{"formula": "As4 Be1 Mg1 Pb1 Sn1", "sg": "C2, #5", "case": "ordered C2 structure", "xc": "PBEsol", "energy relative to the I-4 ordering [meV atom⁻¹]": -5.639}
{"formula": "C4 Ge2 Si1 Sn1", "sg": "Aem2, #39", "xc": "HSEsol", "remark": "doubtful: it includes the strain energy of another functional's geometry", "energy relative to the I-4 ordering [meV atom⁻¹]": 6.041}